{"formula": "Mg2AuGaSe4", "sg": "I-42m", "case": "at 8 GPa", "xc": "PBEsol+SOC", "cell volume per atom [Å3/atom]": 22}
{"formula": "SrLuO₄", "sg": "Cm", "xc": "GGA-PBEsol", "cell volume per atom [Å3/atom]": 14}
{"formula": "Ir3Ga", "sg": "Cmmm", "xc": "HSE12", "cell volume per atom [Å3/atom]": 14}
{"formula": "TaNbPd₂", "sg": "P4/mmm", "xc": "HSE06 hybrid DFT", "cell volume per atom [Å3/atom]": 16}